crystal	symmetry	functional	result
C15H12Cl2N2	P-1	hybrid DFT (HSE06)	computed minimum direct band gap 4.09 eV; computed band gap with SOC 4.01 eV
C9H8MnO8	P-1, No. 2	hybrid DFT (HSE06)	computed minimum direct band gap 3.57 eV
Tl3IF2	P21/m	r2SCAN+rVV10	computed minimum direct band gap 2.99 eV; computed band gap with SOC 2.40 eV
BaMgTaN3	Cmcm	DFT (r2SCAN)	computed minimum direct band gap 2.20 eV; computed band gap with SOC 1.99 eV
KZnAsCl6	P312	hybrid DFT (HSE06)	computed minimum direct band gap 4.41 eV; computed band gap with SOC 4.30 eV; computed lowest direct bandgap including spin-orbit interaction 4.30 eV
Cs3Y2USe6	C2/m, No. 12	hybrid DFT (HSE06)	computed minimum direct band gap 1.22 eV
TiAuIn	F-43m, No. 216	DFT (r2SCAN)	computed minimum direct band gap 0.96 eV; computed band gap with SOC 0.46 eV
RuIrO4	Cmmm, No. 65	hybrid DFT (HSE06)	computed minimum direct band gap 0.34 eV